r2SCAN with HSE06 band edges predicts that B on N's site in YAl3N4 (Cm) (an ordered alloy, on the 2a site with 2 Al + 2 Y neighbours at a mean 1.99 Å, in the growth that favours it most, with chemical potentials relative to the elements of -0.57 eV for B and -2.89 eV for N) (remark: the host itself is unstable; the chemical potentials are unsure; not checked against measurements) has a formation energy with Fermi level at valence band top (charge +3) of -3.11 eV, a formation energy with Fermi level at valence band top (charge +2) of -2.67 eV, a formation energy with Fermi level at valence band top (charge +1) of -0.32 eV, a formation energy with Fermi level at valence band top (charge 0) of 2.31 eV, a formation energy with Fermi level at valence band top (charge -1) of 5.84 eV and a formation energy with Fermi level at valence band top (charge -2) of 9.97 eV.
r2SCAN+rVV10 with HSE06 band edges gives interstitial Si in wurtzite CdS (P63mc) (in the growth that favours it most, with chemical potentials relative to the elements of 0 eV for Si) (remark: a lower state may be missing; not checked against measurements) a formation energy with Fermi level at valence band top (charge +2) of -0.01 eV, a formation energy with Fermi level at valence band top (charge +1) of 1.71 eV, a formation energy with Fermi level at valence band top (charge 0) of 3.50 eV and a formation energy with Fermi level in mid gap of 2.22 eV.
r2SCAN with HSE06 band edges gives substitutional B (B_C) in cubic diamond (carbon) (under the most favourable growth conditions for the dopant, Δμ_B = -0.19 eV and Δμ_C = 0.12 eV relative to the elemental phases) (remark: not checked against measurements) a formation energy with Fermi level at valence band top (charge 0) of 2.02 eV, a formation energy with Fermi level at valence band top (charge -1) of 2.30 eV and a formation energy with Fermi level in mid gap of -0.35 eV.
r2SCAN+rVV10 with HSE06 band edges predicts that P-site O (O_P) in zinc-blende indium phosphide (under the most favourable growth conditions for the dopant, Δμ_O = -3.3 eV and Δμ_P = -0.71 eV relative to the elemental phases) (remark: not checked against measurements) has a formation energy with Fermi level at valence band top (charge +1) of 1.04 eV, a formation energy with Fermi level at valence band top (charge -1) of 3.19 eV, a formation energy with Fermi level at valence band top (charge -2) of 5.54 eV and a formation energy with Fermi level in mid gap of 1.75 eV.
r2SCAN with HSE06 band edges + a hydrogenic model with r2SCAN's band mass predicts that an interstitial As atom (As_i) in monoclinic tungsten trioxide (WO3) (P21/c) (growth conditions chosen to minimise the dopant's formation energy, As chemical potential 0 eV referenced to the element) (remark: a lower state may be missing; not checked against measurements) has a formation energy with Fermi level at valence band top (charge +2) of -4.34 eV, a formation energy with Fermi level at valence band top (charge +1) of -1.28 eV and a formation energy with Fermi level at valence band top (charge 0) of 1.81 eV.
r2SCAN with HSE06 band edges + a hydrogenic model with r2SCAN's band mass gives an interstitial Na atom (Na_i) in orthorhombic tantalum(V) nitride (μ_Na − μ_Na(elemental) = -0.72 eV) (remark: a lower state may be missing; not checked against measurements) a formation energy with Fermi level at valence band top (charge 0) of 0.36 eV.
r2SCAN with HSE06 band edges predicts that an interstitial Mn atom (Mn_i) in monoclinic gallium oxide (growth conditions chosen to minimise the dopant's formation energy, Mn chemical potential -0.87 eV referenced to the element) (remark: a lower state may be missing; an unsure finite-size correction; not checked against measurements) has a formation energy with Fermi level at valence band top (charge +5) of -6.43 eV, a formation energy with Fermi level at valence band top (charge +4) of -7.14 eV and a formation energy with Fermi level at valence band top (charge +3) of -5.19 eV.
r2SCAN with HSE06 band edges gives Si-site C (C_Si) in tetragonal ordered Ge0.25Si0.75 (P-4m2) (ordered alloy, 1c site with 4 Si nearest neighbors at an average distance of 2.36 Å, under the growth conditions most favorable for the defect, Δμ_C = -0.59 eV and Δμ_Si = 0 eV relative to the elemental phases) (remark: the defect may not keep this charge in a larger cell; not checked against measurements) a formation energy with Fermi level at valence band top (charge -1) of 3.70 eV.